Computed values

r2SCAN predicts that cubic Mg8Ir4B (Fd-3m) has a volume of 17.3 Å³ per atom. r²SCAN+rVV10 predicts that K3CeBi2Te6 (C2/m) has a volume of 36.9 Å³ per atom. r2SCAN gives monoclinic IrAu3Zn6 (P21/m) a volume of 15.0 Å³ per atom. r2SCAN gives La2Zn7Ga (P-4m2) a volume of 19.4 Å³ per atom. r2SCAN predicts that orthorhombic Pd14CuAs (Amm2) has a volume of 14.8 Å³ per atom. r2SCAN gives rhombohedral RbNbF6 (R-3) a volume of 16.2 Å³ per atom. r2SCAN predicts that Mn3Ge2 (R-3m) has a volume of 15.1 Å³ per atom. r2SCAN gives orthorhombic La2YAl3 (Cmmm) a volume of 26.2 Å³ per atom.